DFT results

We ran B2GP-PLYP-D3(BJ)//ωB97X-D3(BJ) on the gas-phase dissociative ionization e⁻ + WPhCl5 → WPhCl4⁺ + Cl + 2 e⁻ (remark: not checked against measurements) and found that its thermochemical threshold energy at 0 K is 9.65 eV.
We ran r²SCAN-D4//ωB97X-D3(BJ) on the gas-phase EI fragmentation pathway MoO₂(OH) + e⁻ → [MoO₂]⁺ + OH + 2e⁻ (remark: not checked against measurements) and found that its thermochemical threshold energy at 0 K is 13.51 eV.
When the polar dissociation of an isolated Se(NH₂)₂ molecule to Se(NH₂)⁺ and NH₂⁻ by electron impact is calculated with PBE0-D3(BJ)//ωB97X-D3(BJ) (remark: not checked against measurements), the thermochemical threshold energy at 0 K is 10.31 eV.
When the gas-phase dissociative electron attachment e⁻ + Zr(OiPr) → Zr + OiPr⁻ is calculated with r²SCAN-D4//ωB97X-D3(BJ) (remark: not checked against measurements; an atom's spin-orbit lowering may be too small), the thermochemical threshold energy at 0 K is 3.13 eV.
We ran r²SCAN-D4//ωB97X-D3(BJ) on the gas-phase dissociative electron attachment e⁻ + PbMe4 → PbMe3 + CH3⁻ (remark: not checked against measurements) and found that its thermochemical threshold energy at 0 K is 2.27 eV.
We ran CCSD(T)//ωB97X-D3(BJ) on the polar dissociation of an isolated AsO₂Br molecule to AsO₂⁺ and Br⁻ by electron impact (remark: not checked against measurements) and found that its thermochemical threshold energy at 0 K is 9.52 eV.
We ran CCSD(T)//ωB97X-D3(BJ) on the appearance of H⁺ from gaseous CH₂ClI under electron impact (co-products: CHClI + 2 e⁻) and found that its thermochemical threshold energy at 0 K is 17.68 eV.
When the gas-phase dissociative electron attachment e⁻ + HfF4(NCMe) → HfF3(NCMe)⁻ + F (NCMe: acetonitrile) is calculated with ωB97M-V//ωB97X-D3(BJ) (remark: not checked against measurements), the thermochemical threshold energy at 0 K is 5.40 eV.